First-principles data

Task: estimate the LAK with a full core hole on r2SCAN geometries result for an O atom (of a hydroxyl; neighbours Ga at 1.96 Å (which has 5 O), Zn at 2.12 Å (4 O), In at 2.40 Å (5 O); H at 0.996 Å; 1.0 Å from the defect) at interstitial H (charge +1; as a hydroxyl; nearest metals Ga at 2.5 Å, Zn at 2.6 Å, Zn at 2.7 Å, In at 2.7 Å and Zn at 3.1 Å) in InGaZnO4 in the amorphous state (1 eV broadening, energies calibrated against the measured ZnO peak) (remark: such values missed their lab check; a learned potential made the glass).
Answer: O K-edge absorption threshold (taken at a cross-section of 0.25 Mb) 533.26 eV, E_centroid (O K-edge XAS, 528–548 eV) 539.56 eV, O K-edge XANES peak energy (peak 1 of 3) 536.7 eV, energy of the 2nd of 3 peaks in the O K-edge XANES 538.7 eV and energy of the 3rd of 3 peaks in the O K-edge XAS spectrum 543.8 eV